Simulation summary

With MACE-MPA-0 (machine-learned potential), we obtain for MoZrN (space group P4/nmm) a min. optical phonon freq. at Γ (imag. as negative) of 121.8 1/cm.
Calculations on ZrHfGe2As2 (space group P4mm) with r2SCAN yield a min. optical phonon freq. at Γ (imag. as negative) of 83.00 1/cm.
With PBEsol, we obtain for TaHfTiGe6 (space group P2) a min. optical phonon freq. at Γ (imag. as negative) of 81.67 1/cm.
Calculations on LuNaPo2 (space group R-3m) with optB88-vdW yield a min. optical phonon freq. at Γ (imag. as negative) of 70.08 1/cm.
Calculations on AlTi3C (space group Pm-3m) (ε_[110] = +2.25%, uniaxial) with optB88-vdW yield a min. optical phonon freq. at Γ (imag. as negative) of 201.6 1/cm.
Calculations on Sc4BS3 (space group Cmmm) with PET-MAD-S 1.6 (machine-learned potential) yield a min. optical phonon freq. at Γ (imag. as negative) of 155.8 1/cm.
Calculations on AlHf3N2 (space group Immm) with r2SCAN yield a min. optical phonon freq. at Γ (imag. as negative) of -88.89 1/cm.
With N12, we obtain for Sn2Rh (space group Fm-3m) (biaxial ε∥ = -1%, (001) plane) a min. optical phonon freq. at Γ (imag. as negative) of 142.3 1/cm.
With r²SCAN+D3(BJ)-ATM, we obtain for Mg2MoO5 (space group Cmcm) a min. optical phonon freq. at Γ (imag. as negative) of -148.8 1/cm, a relative permittivity εr (electronic contribution, averaged over directions) of 4.354 and a directionally averaged long-wavelength refractive index of 2.087.
With MACE-MPA-0 (machine-learned potential), we obtain for epsilon-SnAg3 (biaxial ε∥ = +1%, (001) plane) a min. optical phonon freq. at Γ (imag. as negative) of 49.44 1/cm.
Calculations on In2Al3P5 (space group I-4m2) with r2SCAN yield a min. optical phonon freq. at Γ (imag. as negative) of 62.10 1/cm, an average κL at 300 K of 31.16 W/(m·K), a lattice thermal conductivity perpendicular to the c axis at 300 K of 37.87 W/(m·K) and an average κL at 300 K (isotopically pure) of 31.22 W/(m·K).
Calculations on SrBa (space group Cmmm) with MACE-MPA-0 (machine-learned potential) yield a min. optical phonon freq. at Γ (imag. as negative) of 23.98 1/cm.
With PBEsol, we obtain for Ge2N2O (space group Cmc2_1) a min. optical phonon freq. at Γ (imag. as negative) of 136.3 1/cm, a relative permittivity εr (electronic contribution, averaged over directions) of 4.159 and a directionally averaged long-wavelength refractive index of 2.039. In experiments on Ge2N2O (phase not stated), the refractive index is 1.8 (film, GeO2 layer nitrided by long ammonia anneal).
Calculations on SrBaTe2O8 (space group R-3) with HSE06 yield a min. optical phonon freq. at Γ (imag. as negative) of -45.96 1/cm.
Calculations on WMoN2 (space group Amm2) with PET-OMat-S (machine-learned potential) yield a min. optical phonon freq. at Γ (imag. as negative) of 120.4 1/cm.
Calculations on CuAuF6 (space group R-3) ([0001], [11-20] shear strain component = +4.5%) with PBEsol yield a min. optical phonon freq. at Γ (imag. as negative) of 51.51 1/cm.
Calculations on AlGa3P2Sb2 (space group P3m1) (ε_[11-20] = -1%, uniaxial) with PET-OMat-S (machine-learned potential) yield a min. optical phonon freq. at Γ (imag. as negative) of 35.75 1/cm.
Calculations on SnIn2Rh2 (space group P-3m1) with PBEsol yield a min. optical phonon freq. at Γ (imag. as negative) of 110.1 1/cm.
With PBEsol, we obtain for AlZnNi (space group Pmmm) a min. optical phonon freq. at Γ (imag. as negative) of 120.3 1/cm.
Calculations on Mo4Mn (space group R-3m) with PET-OMat-S (machine-learned potential) (remark: not the ground state) yield a min. optical phonon freq. at Γ (imag. as negative) of 173.4 1/cm.
Calculations on PdCu5 (space group R32) with PBEsol yield a min. optical phonon freq. at Γ (imag. as negative) of 97.96 1/cm.
With HSE06+D3(BJ), we obtain for Cu2SiCl6 (space group R3) a min. optical phonon freq. at Γ (imag. as negative) of 58.54 1/cm.
With PBEsol, we obtain for AlNiZnHf (space group P6_3mc) a min. optical phonon freq. at Γ (imag. as negative) of 95.24 1/cm, a phonon resistivity ρph perpendicular to c at T = 300 K of 47.66 μΩ-cm, a phonon-limited electrical resistivity ρc at 300 K of 52.44 μΩ-cm, a total EPC strength λ of 0.420 and an electron mean free path (EMFP) at 300 K of 4.701 nm.
Calculations on SnBa2Ge (space group Amm2) (biaxial ε∥ = +2.25%, (001) plane) with r2SCAN yield a min. optical phonon freq. at Γ (imag. as negative) of 62.72 1/cm.
Calculations on AlRbAsH (space group P3m1) with PET-OMat-S (machine-learned potential) yield a min. optical phonon freq. at Γ (imag. as negative) of 76.11 1/cm.
With r2SCAN, we obtain for cubic HfO2 (space group Fm-3m) a min. optical phonon freq. at Γ (imag. as negative) of 238.3 1/cm.
Calculations on PtTi2Si2 (space group Immm) with HSE06 yield a min. optical phonon freq. at Γ (imag. as negative) of 129.7 1/cm.
Calculations on La2Sr3O6 (space group I4/mmm) with r2SCAN yield a min. optical phonon freq. at Γ (imag. as negative) of -141.7 1/cm, a relative permittivity εr (electronic contribution, averaged over directions) of 3.771, a directionally averaged long-wavelength refractive index of 1.942 and a birefringence Δn (ne − no) of 0.010.
With PBEsol, we obtain for Pd5Ti3 (space group P4/mmm) (+3% biaxial strain in (001), no Poisson relaxation) a min. optical phonon freq. at Γ (imag. as negative) of 55.14 1/cm.
Calculations on Mg2Si2GeO8 (space group C2) with MACE-MPA-0+D3(BJ) (machine-learned potential) yield a min. optical phonon freq. at Γ (imag. as negative) of 191.5 1/cm.
With r2SCAN, we obtain for PbMg2GeP4 (space group I-4) (at the lattice parameters of Mg2PbGeAs4) a min. optical phonon freq. at Γ (imag. as negative) of 88.14 1/cm.
With PET-MAD-S 1.6 (machine-learned potential), we obtain for Ba2Zn3Al (space group Cm) a min. optical phonon freq. at Γ (imag. as negative) of 51.47 1/cm.